HSE06 gives YBi(BO3)2 in R-3, No. 148 a calculated band gap of 5.16 eV.